With r2SCAN+rVV10, we obtain for the reaction Si-CH3 + CH3OH → Si-OCH3 + CH4 of one molecule with one Si-CH3 bond in a-SiCN:H (39 at.% H, Si36N22C28H54) (pre-reactive complex, single site picked for low TS energy, d(Si–C) = 1.86 Å, attacked Si coordination 2 N + 2 C, leaving C coordination 3 H + 1 Si, angles to the bond at C = 110°, 111°, 112°) (remark: the glass is a bond-switching model) a distance from the attacked Si to the leaving C of 1.86 Å, a distance from the attacked Si to the molecule's O of 5.52 Å, a distance from the molecule's O to the transferred H of 0.97 Å and a distance from the leaving C to the transferred H of 5.28 Å.